| crystal | symmetry | case | theory | result |
|---|---|---|---|---|
| SiSSe | I212121 | on the lattice of GeSSe | PBE | computed energy gap 2.49 eV |
| InCu3O2 | Pmma | - | MACE-MPA-0 (machine-learned potential) | atomic volume 15.5 A^3/atom |